ordered Hf0.5Zr0.5O2 (P-42_1m, tetragonal)
functional: DFT-PBEsol
min. optical phonon freq. at Γ (imag. as negative): 89.59 cm-1
average lattice thermal conductivity at 300 K: 14.72 W/mK
κph(300 K) perpendicular to the c axis: 13.27 W/mK
c-axis κ_lat at 300 K: 17.64 W/mK
average κL at 300 K (isotopically pure): 14.83 W/mK

RbYIn2I6 (R3, rhombohedral)
functional: DFT (r2SCAN)
min. optical phonon freq. at Γ (imag. as negative): 25.51 cm-1
mean electronic dielectric constant ε∞: 4.063
isotropically averaged refractive index n(λ → ∞): 2.016

ordered Sn0.25Si0.75 (Pmmn, orthorhombic), -0.75% (010) biaxial strain
functional: DFT (r2SCAN)
min. optical phonon freq. at Γ (imag. as negative): 74.78 cm-1

LuCuSe2 (R-3m, rhombohedral)
functional: DFT-PBEsol
min. optical phonon freq. at Γ (imag. as negative): 55.28 cm-1

Ta4WV (P4/mmm, tetragonal)
functional: PET-OMat-S (machine-learned potential)
min. optical phonon freq. at Γ (imag. as negative): 44.28 cm-1

CV2 (P-3m1)
functional: DFT (r2SCAN)
min. optical phonon freq. at Γ (imag. as negative): 217.4 cm-1

Mg2RuH6 (Fm-3m)
functional: r²SCAN+D3(BJ)
min. optical phonon freq. at Γ (imag. as negative): -179.1 cm-1
mean electronic dielectric constant ε∞: 4.846
isotropically averaged refractive index n(λ → ∞): 2.201
refractive index difference ne − no: 0.000

ordered Sc0.5Al0.5N (P3m1, trigonal), 7.5 GPa
functional: DFT-PBEsol
min. optical phonon freq. at Γ (imag. as negative): 227.2 cm-1
average lattice thermal conductivity at 300 K: 73.77 W/mK
κph(300 K) perpendicular to the c axis: 76.55 W/mK
c-axis κ_lat at 300 K: 68.20 W/mK
average κL at 300 K (isotopically pure): 73.80 W/mK